Computed values

Calculations on RuPtO4 (I41md) with MN15-L yield a D(E) averaged from about 0.4 eV below to about 0.4 eV above E_F of 0.403 states/eV per atom.